DFT results

formula  system  method  remark  domain wall width w_shear (FK model) [nm]
a bilayer of GaSe-type GaInSe2 (Se-In-Ga-Se from the bottom) on GaSe-type GaInSe2 (Se-Ga-In-Se from the bottom) sliding from AbbA BccB to AbbA CaaC stacking  sites lettered from the bottom, anions in capitals  LDA  the same calculation in r2SCAN+rVV10 missed its lab check  3.84
antiparallel bilayer of CdI2-structured PbBr2 translating from AbC AcB to AbC BaC stacking  stacking listed bottom to top, anions in uppercase  LDA  the same calculation in r2SCAN+rVV10 missed its lab check  1.99
an antiparallel bilayer of CdCl2 sliding from AbC AcB to AbC BaC stacking  sites lettered from the bottom, anions in capitals  optB86b-vdW  the same calculation in r2SCAN+rVV10 missed its lab check  2.68
a bilayer of α-In2Se3-type Al2Te3 (fourfold side up) on α-In2Se3-type Al2Te3 (fourfold side down) sliding from AbBcA BaCcB to AbBcA CbAaC stacking  sites lettered from the bottom, anions in capitals  r²SCAN+rVV10  this method missed its lab check  4.37
a bilayer of α-In2Se3-type In2S3 (fourfold side up) on α-In2Se3-type In2S3 (fourfold side down) sliding from AbBcA BaCcB to AbBcA CbAaC stacking  at +2% biaxial strain, sites lettered from the bottom, anions in capitals  r²SCAN+rVV10  this method missed its lab check  3.16
a bilayer of H-WSeTe (Se-W-Te from the bottom) on H-WSeTe (Te-W-Se from the bottom) sliding from AbA BcB to AbA CaC stacking  sites lettered from the bottom, anions in capitals  rev-vdW-DF2  the same calculation in r2SCAN+rVV10 missed its lab check; sensitive to the choice of valence shells  3.77